First-principles data

- Nb2Pd (Fmmm): r2SCAN calculated bandgap 0.00 eV